Calculated properties

Compound & Space group & System & Functional & Remark & Highest zone-center phonon frequency [cm-1] \\
\hline
Ag1 Ca1 Cu1 & Imma, orthorhombic & - & PBEsol & without LO-TO splitting & 209 \\
InAlSb2 & P-4m2 & -0.8% biaxial strain in the (001) plane & HSE06 & without LO-TO splitting & 330 \\
Hg1 Mg2 S5 Zn2 & R3m, rhombohedral & - & PBEsol & without LO-TO splitting & 388 \\
Ag1 Ru1 Ti4 & P4/mmm, tetragonal & - & PBEsol & without LO-TO splitting & 333 \\
Li2MgBr4 & Cmmm & +1.5% shear strain between [100] and [001] & HSE06 & without LO-TO splitting & 335 \\
B2 Ba1 Mg1 S6 Sr1 & Cm, monoclinic & ε$_{biax}$ = +2% in the (100) plane & PBEsol & without LO-TO splitting & 850 \\
Ta2Co & I4/mcm & -2% biaxial strain in the (110) plane & r²SCAN & without LO-TO splitting & 351 \\
antiperovskite Sr$_3$SnO & Pm$\bar{3}$m, cubic & - & MACE-MPA-0+D3(BJ) (machine-learned potential) & without LO-TO splitting & 232 \\
Al2 Mo1 Zn1 & I4/mmm, tetragonal & - & SevenNet-l3i5 (machine-learned potential) & without LO-TO splitting & 320 \\
Al1 Ni1 Ti1 & P6$_3$/mmc, hexagonal & - & MACE-MPA-0 (machine-learned potential) & without LO-TO splitting & 320 \\
Ca2Cu2In & Immm & on the lattice of Ba2Cu2In & r²SCAN & without LO-TO splitting & 142 \\
Cu1 Sn1 Zr2 & P4/mmm, tetragonal & - & SevenNet-l3i5 (machine-learned potential) & without LO-TO splitting & 197 \\